Calculated properties

Crystal, Space group, System, Theory, Remark, m_e* [m₀], expt.
SiBr4, C2/c, at 8 GPa, PBEsol+D3, -, 0.99, -
LuGa3C3, Cc, -, r2SCAN+SOC, -, 0.59, -
tetragonal lithium magnesium cadmium arsenide Li₂MgCdAs₂, P-4m2, -, HSE06, -, 0.12, -
orthorhombic Hg₂Cd₂S₃Se, Pmm2, -, r2SCAN, -, 0.06, -
orthorhombic Ca₂CdSbBi, Cmc2₁, -, r2SCAN, -, 0.30, -
orthorhombic indium aluminum nitride InAlN₂, Pmc2₁, -, PBEsol, -, 0.17, -
monoclinic Li₂SrGeS₃Se, Cm, lattice fixed to that of Li₂BaGeS₃Se, r2SCAN, -, 0.46, -
β-aluminum titanate, Cmcm, "+2.4% (001) biaxial strain, out-of-plane dimension fixed", r2SCAN, -, 2.83, -
monoclinic TaNbI₆Br₂, C2, under uniaxial strain of +0.75% in the [010] direction, rVV10, -, 1.23, -
C7H5N, Pc, -, LDA, -, 2.29, -
monoclinic HgAlInS₂Te₂, C2, -, GLLB-SC, -, 0.18, -
rhombohedral PbSrPBr, R3m, under uniaxial strain of +0.5% in the [1-100] direction, mBEEF, -, 0.30, -
rhombohedral Cd₃Sn₂SSe₄, R3m, -, PBEsol, doubtful: the gap is so narrow that the bands may be inverted, 0.50, -
rhombohedral rubidium potassium copper phosphide RbK₂Cu₃P₂, R-3m, under uniaxial strain of +2.25% in the [11-20] direction, LDA, doubtful, 0.42, -
CaSc2O4, Pnma, -, PBEsol, -, 0.95, -
akimotoite (MgSiO3), R-3, -1.5% uniaxial strain along [1-100], HSE06, -, 0.40, -
tetragonal C₂HgN₂, I-42d, -, r2SCAN+D3(BJ), -, 1.24, -
tetragonal calcium silver tin selenide CaAg₂SnSe₄, I-42m, -, HSE06, -, 0.19, -
pyrite-type SnO2, Pa-3, -, r2SCAN, -, 0.17, SnO2 (P42/mnm): electron mass 0.3 m_e (density-of-states)
rhombohedral MgInGaSiO₆, R3, -, mBJ, -, 0.39, -
triclinic lanthanum silver gold oxide La₂AgAuO₄, P-1, -, SCAN, -, 0.61, -
tetragonal BaCaPb intermetallic, P4/nmm, -, HSE06, -, 0.18, -
GaBN2, P3m1, +2% biaxial strain in the (0001) plane, PBEsol, -, 0.35, -
AlGaS3, Pmm2, -, HSE06, -, 0.32, -